Within DFT-r2SCAN, the (112) surface of ZrPdGa2 (Cmcm) is found to have a surface energy per unit area of 1.5 J m⁻². HoY3Fe4Ge8O28 (P1) was studied in r2SCAN+U (remark: 4f moments left out), where its maximum local magnetic moment equals 4.01 Bohr magnetons, its magnetization equals 0.00 T and its ferromagnetic stabilization energy relative to the lowest competing magnetic order equals -18 meV per magnetic atom. Within r2SCAN+U, a (201)-oriented surface of alpha-cobalt metavanadate (C2/m) is found to have an ionization potential of 8.0 eV. Within DFT-r2SCAN, interstitial carbon (C_i) in Fe2Pd (Fd-3m) is found to have a binding energy for single-C insertion of -2.15 eV, a relaxation volume Ω_rel of an interstitial carbon atom of 9.1 Å3 and a difference in total cell magnetic moment (with minus without one interstitial C atom) of -1.42 Bohr magnetons.